Simulation summary

At the LDA level, ReCaF$_{6}$ (space group R$\bar{3}$) (+2% biaxial strain in the (11-20) plane, other dimensions held) shows a net moment of 0.38 μB/atom.